Simulation summary

rVV10 gives KC2N5H4O6 (space group P1) a volume per atom of 11 A^3/atom.